First-principles data

| crystal | system | method | remark | b(⁹¹Zr) (axial hf coupling, A∥ = a + 2b) [MHz] |
|---|---|---|---|---|
| monoclinic O2Zr | Fe_Zr, charge -1, spin 5/2, about C1 symmetry, nucleus: Zr with 7 O at 2.03 to 2.31 Å, 3.83 Å from the atom with the most spin | PBEsol on HSE06 geometries | hardly checked against measurements for such a metal; the isotropic part lacks core polarization | -0.52 |